DFT results

three-N-backed Al dangling-bond trap near Si3N4 on polar-face Al0.25Ga0.75N, 0.7 Å into the Al0.25Ga0.75N from interface 1, the metal face, (0001), of Al0.25Ga0.75N against Si3N4, total charge 0, reaction: Al-H + H′2 → Al-H′ + HH′
functional: RPBE
remark: one path at one site in one model; more than one step, with one saddle converged; not checked against measurements
activation barrier in the forward direction: 0.95 eV
ETS − EFS: 0.95 eV

O vacancy near the interface of amorphous Al2O3 on the (001) surface of bixbyite In2O3, 1.1 Å into the amorphous Al2O3 from interface 2, total charge +1, reaction: H in the O vacancy → the vacancy + H on a nearby anion
functional: HISS
remark: one path at one site in one model; an end point may not be fully relaxed; more than one step, with one saddle converged; the path dips below its start; not checked against measurements
activation barrier in the forward direction: 1.95 eV

unsaturated bond on a Si atom bonded to three O atoms, close to the interface of SiO2 on Si(001), 3.1 Å into the amorphous SiO2 from interface 1, total charge 0, reaction: Si• + H2 → Si-H + H
functional: r2SCAN
remark: one path at one site in one model; an end point may not be fully relaxed; the same calculation in HSE06 missed its lab check
activation barrier in the forward direction: 0.45 eV

•Si≡SiO2 dangling-bond center close to the interface between SiO2 and (110)-oriented Si0.75Ge0.25 biaxially strained to Si, 1.4 Å into the amorphous SiO2 from interface 1, total charge 0, reaction: Si• + HF → Si-F + H
functional: r²SCAN+rVV10
remark: one path at one site in one model; not checked against measurements
activation barrier in the forward direction: 0.79 eV
ETS − EFS: 1.73 eV
total-energy change from initial to final state: -0.95 eV

near-interface Si dangling bond with three N back-bonds at Si3N4 on both polar faces of GaN, 1.0 Å into the amorphous Si3N4 from interface 2, the N face, (000-1), of GaN against Si3N4, total charge 0, reaction: Si• + H2 → Si-H + H
functional: HSE06
remark: one path at one site in one model; not checked against measurements
activation barrier in the forward direction: 0.57 eV

silicon dangling bond with three oxygen back bonds near the interface between SiO2 and the polar surfaces of 4H-SiC, 4.6 Å into the amorphous SiO2 from interface 1, the Si face, (0001), of 4H-SiC against SiO2, total charge 0, reaction: Si-Cl + H2O → Si-OH + HCl
functional: r²SCAN+rVV10
remark: one path at one site in one model; an end point may not be fully relaxed; a higher saddle may be missing; not checked against measurements
activation barrier in the forward direction: 1.32 eV

near-interface Ga dangling bond backed by three N, Al2O3 on Al0.25Ga0.75N(0001), 0.9 Å into the Al0.25Ga0.75N from interface 1, the Ga face, (0001), of Al0.25Ga0.75N against Al2O3, total charge 0, reaction: Ga-H + HF → Ga-F + H2
functional: r²SCAN+rVV10
remark: one path at one site in one model; an end point may not be fully relaxed; not checked against measurements
activation barrier in the forward direction: 0.25 eV

regular Si-O bond near the interface of orthorhombic Hf0.5Zr0.5O2(100) on amorphous SiO2, 0.6 Å into the amorphous SiO2 from interface 1, total charge 0, reaction: Si-O + H2 → Si-H + H-O
functional: r²SCAN+rVV10
remark: one path at one site in one model; may include a change elsewhere in the stack; not checked against measurements
activation barrier in the forward direction: 2.78 eV
ETS − EFS: 0.57 eV
total-energy change from initial to final state: 2.21 eV

missing O atom near the interface of amorphous SiO2 with amorphous InGaZnO4, 5.9 Å into the amorphous SiO2 from interface 2, total charge 0, reaction: Si-Si + a free H atom → Si• + H-Si, or a bridge of H
functional: r2SCAN
remark: one path at one site in one model; the start is hardly a minimum; not checked against measurements
activation barrier in the forward direction: 0.01 eV

silicon dangling bond back-bonded to three silicon atoms near the interface of Al2O3 with Si(001), 0.9 Å into the Si from interface 1, the upper (001) face of Si against Al2O3, total charge 0, reaction: Si• + HF → Si-F + H
functional: r2SCAN
remark: one path at one site in one model; the start was held apart, and is no minimum; the released atom ends up bonded, not free; more than one step, with one saddle converged; the path dips below its start; not checked against measurements
activation barrier in the forward direction: 0.50 eV

missing O atom near the interface of amorphous Al2O3 with amorphous In3GaZn2O8, 1.4 Å into the amorphous Al2O3 from interface 2, total charge +2, reaction: H in the O vacancy + H on a nearby anion → the vacancy + H2
functional: r2SCAN
remark: one path at one site in one model; the reactants have a lower arrangement; not checked against measurements
activation barrier in the forward direction: 1.20 eV

dangling bond on Si back-bonded to one Ge, one O and one Si near the interface between SiO2 and Si0.5Ge0.5(001) strained to the Si lattice, 0.7 Å into the Si0.5Ge0.5 from interface 2, total charge 0, reaction: Si• + H2O → Si-OH + H
functional: LC-ωPBE
remark: one path at one site in one model; the released atom ends up bonded, not free; not checked against measurements
activation barrier in the forward direction: 0.11 eV
ETS − EFS: 0.93 eV
total-energy change from initial to final state: -0.82 eV